Calculations on Ga4GeBi2Te(110) (space group No. 121) with r²SCAN+rVV10 yield an E_surf of 0.6 J m⁻².

Calculations on Ga8Tb3(114) (space group No. 71) with r2SCAN meta-GGA yield an E_surf of 0.9 J m⁻².

With r2SCAN meta-GGA, we obtain for the (100) surface of antiperovskite Er3TlC (space group Pm-3m) an E_surf of 1.3 J m⁻².

With r2SCAN meta-GGA, we obtain for NdCaNaF6(10-10) (space group No. 143) an E_surf of 0.7 J m⁻².

Calculations on Sc6Te2S(011) (space group No. 14) with r2SCAN meta-GGA yield an E_surf of 1.1 J m⁻².

With r2SCAN meta-GGA, we obtain for Co5Fe11(112) (space group No. 123) an E_surf of 2.9 J m⁻².

Calculations on Zn2Pd3Sr(21-31) (space group No. 191) with r2SCAN meta-GGA yield an E_surf of 1.2 J m⁻².

Calculations on the (111) surface of Sc3ZnO (space group Pm-3m) with r2SCAN meta-GGA yield an E_surf of 1.6 J m⁻².

With r2SCAN meta-GGA, we obtain for NdCsO2(0001) (space group No. 194) (remark: may be polar) an E_surf of 1.6 J m⁻².

Calculations on the (011) surface of Nd3Rh3Si (space group Cmcm) with r2SCAN meta-GGA yield an E_surf of 1.2 J m⁻².

With r2SCAN meta-GGA, we obtain for the (100) surface of spinel MgRh2O4 (space group Fd-3m) (remark: may be polar) an E_surf of 1.9 J m⁻².

Calculations on wurtzite-derived zinc antimony nitride(010) with r2SCAN meta-GGA yield an E_surf of 1.3 J m⁻².